First-principles data

r²SCAN+rVV10 run on amorphous SiO2 with 4.1 OH per nm², band of the Si-O stretch of OH bonded to Si (mixed with the bend of OH bonded to Si; motion of the slab's own bonds; one mode per cell) at the reacting site after the step O-H* + SiCl4 → O-SiCl3* + HCl, 1.5 nm² cell (remark: not checked against measurements; one small patch, and a learned potential made the glass; the product may have lower forms) finished: infrared intensity (per cell, field normal to the surface) = 65 km/mol